First-principles data

| formula | symmetry | system | method | result | lab value |
|---|---|---|---|---|---|
| Ni3OsO6 | R3 | - | r2SCAN+U | density 7.59 g/cm³; energy above competing phases 41 meV/atom; states at Fermi level 0.24 per eV per atom | - |
| Cs2AlF5 | P4/mmm | - | PBEsol | density 3.93 g/cm³ | - |
| LiInSe2 | R-3m | - | r2SCAN | density 5.35 g/cm³; energy above competing phases 65 meV/atom; cohesive energy 3.24 eV/atom | LiInSe2 (orthorhombic, Pna21): density 4.47 g/cm³ |
| LiBeTaO4 | I-4 | - | PBE | density 4.97 g/cm³; energy above competing phases 105 meV/atom; cohesive energy 6.32 eV/atom | - |
| Sr2Bi5O8Cl3 | P4mm | - | r2SCAN+rVV10 | density 7.26 g/cm³; energy above competing phases 29 meV/atom; cohesive energy 4.29 eV/atom | - |
| LuCo4Au | F-43m | - | r2SCAN | density 12.15 g/cm³; energy above competing phases 157 meV/atom; cohesive energy 4.60 eV/atom; states at Fermi level 0.91 per eV per atom | - |
| CaAlIrO5 | C2/c | - | r2SCAN | density 5.86 g/cm³; energy above competing phases 34 meV/atom; cohesive energy 5.61 eV/atom | - |
| Mg3SbAs | C2/m | - | r2SCAN+rVV10 | density 3.35 g/cm³; energy above competing phases 60 meV/atom; cohesive energy 2.84 eV/atom | - |
| Mo3Si2 | P4/mbm | non-spin-polarized | PBE | density 7.91 g/cm³; cohesive energy 5.87 eV/atom; states at Fermi level 0.65 per eV per atom | Mo3Si2 (tetragonal, I4/mcm): density 8.08 g/cm³ (theoretical density) |
| La3BiSe3 | Cc | - | r2SCAN+rVV10 | density 7.17 g/cm³; cohesive energy 5.37 eV/atom | - |
| BaPtHg | P6_3/mmc | - | r2SCAN+rVV10 | density 10.64 g/cm³; energy above competing phases 35 meV/atom; cohesive energy 3.72 eV/atom; states at Fermi level 0.37 per eV per atom | - |
| CdRh2SnSe4 | P2/m | non-spin-polarized | r2SCAN | density 7.62 g/cm³; cohesive energy 3.50 eV/atom; states at Fermi level 0.518 per eV per atom | - |